As in place of one W atom 4.6 Å below the W(100) surface; RPBE on rescaled rev-vdW-DF2 geometries (remark: the same calculation in rev-vdW-DF2 missed its lab check on pure metals); ΔE_sub (As from AsH3(g) − 3/2 H2(g), W to W(s)): 1.82 eV
Ti in place of one Co atom 3.0 Å below the Co/Si-terminated CoSi(100) surface; RPBE on rescaled rev-vdW-DF2 geometries (remark: the same calculation in rev-vdW-DF2 missed its lab check on pure metals; the clean slab may be magnetic); Ti_Co defect formation energy (μ_Ti from solid Ti, μ_Co from ferromagnetic bulk Co): 0.88 eV